DFT results

Calculations on Al₂InSi₃C₃N₃ [P31m] with DFT-PBEsol (remark: doubtful: two programs disagree under PBEsol) yield a double refraction (ne − no) of 0.043.